First-principles data

When trigonal MgBe2N2 in P-3m1 is calculated with r2SCAN, the density is 3.09 g/cm³, the energy above competing phases is -93 meV/atom and the cohesive energy is 4.99 eV/atom.